Simulation summary

Task: estimate the HSE06+SOC result for the CdS0.0625Se0.9375/GaP0.0625Sb0.9375 heterojunction on a (110) InAs substrate (remark: this method failed a lab check: barrier for electrons).
Answer: conduction band discontinuity ΔEc (positive if higher in GaP0.0625Sb0.9375) 0.608 eV

Task: estimate the HSE06+SOC result for the InP0.9375Sb0.0625/AlP0.3125Sb0.6875 heterojunction on a (110) InP0.9375Sb0.0625 substrate.
Answer: conduction band discontinuity ΔEc (positive if higher in AlP0.3125Sb0.6875) 0.599 eV, valence band discontinuity ΔEv (positive if higher in InP0.9375Sb0.0625) -0.362 eV, calculated energy gap of InP0.9375Sb0.0625 1.106 eV and calculated energy gap of AlP0.3125Sb0.6875 1.343 eV

Q: What does a dielectric-dependent hybrid+SOC give for SrSnO3/CaSnO3 on CaSnO3(001) (remark: this method failed a lab check: barrier for electrons)?
A: The conduction band discontinuity ΔEc (positive if higher in CaSnO3) is 0.453 eV.

Task: estimate the HSE06+SOC result for Al0.9375Ga0.0625As0.75Sb0.25/In0.875Ga0.125As on InP(001).
Answer: conduction band discontinuity ΔEc (positive if higher in In0.875Ga0.125As) -0.889 eV, valence band discontinuity ΔEv (positive if higher in Al0.9375Ga0.0625As0.75Sb0.25) -0.247 eV, calculated energy gap of Al0.9375Ga0.0625As0.75Sb0.25 1.506 eV and calculated energy gap of In0.875Ga0.125As 0.369 eV

Q: What does a dielectric-dependent hybrid+SOC give for the KTa0.25Sb0.75O3/PbTi0.25Ge0.75O3 heterojunction on a (001) LSAT substrate (remark: this method failed a lab check: barrier for electrons)?
A: The conduction band discontinuity ΔEc (positive if higher in PbTi0.25Ge0.75O3) is 0.547 eV.

Q: What does HSE06+SOC give for AlAs0.875Sb0.125/In0.25Ga0.75As on GaAs(001)?
A: The conduction band discontinuity ΔEc (positive if higher in In0.25Ga0.75As) is -0.297 eV, the valence band discontinuity ΔEv (positive if higher in AlAs0.875Sb0.125) is -0.378 eV, the calculated energy gap of AlAs0.875Sb0.125 is 1.624 eV and the calculated energy gap of In0.25Ga0.75As is 0.950 eV.

Q: What does HSE06+SOC give for the Al0.4375Ga0.5625P/Al0.5625Ga0.4375P heterojunction on a (001) GaP substrate?
A: The conduction band discontinuity ΔEc (positive if higher in Al0.5625Ga0.4375P) is -0.079 eV, the valence band discontinuity ΔEv (positive if higher in Al0.4375Ga0.5625P) is 0.074 eV, the calculated energy gap of Al0.4375Ga0.5625P is 2.216 eV and the calculated energy gap of Al0.5625Ga0.4375P is 2.211 eV.

Task: estimate the HSE06+SOC result for Al0.4375Ga0.5625As/Si0.09375Ge0.90625 on Ge(110) (remark: this method failed a lab check: barrier for electrons).
Answer: conduction band discontinuity ΔEc (positive if higher in Si0.09375Ge0.90625) -0.348 eV

Task: estimate the HSE06+SOC result for In0.375Ga0.625As/In0.9375Ga0.0625As0.125P0.875 on InP(110).
Answer: conduction band discontinuity ΔEc (positive if higher in In0.9375Ga0.0625As0.125P0.875) 0.262 eV, valence band discontinuity ΔEv (positive if higher in In0.375Ga0.625As) 0.406 eV, calculated energy gap of In0.375Ga0.625As 0.575 eV and calculated energy gap of In0.9375Ga0.0625As0.125P0.875 1.243 eV

Task: estimate the HSE06+SOC result for the Al0.4375Ga0.5625As/MgS heterojunction on a (110) GaAs substrate (remark: this method failed a lab check: barrier for electrons).
Answer: conduction band discontinuity ΔEc (positive if higher in MgS) 0.045 eV

Task: estimate the HSE06+SOC result for the Hg0.0625Mg0.9375S0.875Se0.125/Cd0.375Mg0.625S0.75Se0.25 heterojunction on a (001) ZnSe substrate.
Answer: conduction band discontinuity ΔEc (positive if higher in Cd0.375Mg0.625S0.75Se0.25) -0.254 eV, valence band discontinuity ΔEv (positive if higher in Hg0.0625Mg0.9375S0.875Se0.125) -0.331 eV, calculated energy gap of Hg0.0625Mg0.9375S0.875Se0.125 3.585 eV and calculated energy gap of Cd0.375Mg0.625S0.75Se0.25 3.000 eV

Q: What does HSE06+SOC give for InAs0.9375Sb0.0625/Al0.6875Ga0.3125Sb on GaSb(001)?
A: The conduction band discontinuity ΔEc (positive if higher in Al0.6875Ga0.3125Sb) is 1.393 eV, the valence band discontinuity ΔEv (positive if higher in InAs0.9375Sb0.0625) is -0.266 eV, the calculated energy gap of InAs0.9375Sb0.0625 is 0.208 eV and the calculated energy gap of Al0.6875Ga0.3125Sb is 1.335 eV.